Formula  Method  Remark  log10 of the upper-bound first-order rate constant (s⁻¹) in the high-pressure limit at 200 °C  log10 of the upper-bound first-order rate constant (s⁻¹) in the high-pressure limit at 300 °C  log10 of the upper-bound first-order rate constant (s⁻¹) in the high-pressure limit at 400 °C
gas-phase reaction InMe2(NHiPr) → InMe2 + NHiPr  a collision-limit estimate on ωB97M-V//PBE0-D3(BJ)  not checked against measurements  -12.7  -6.9  -2.9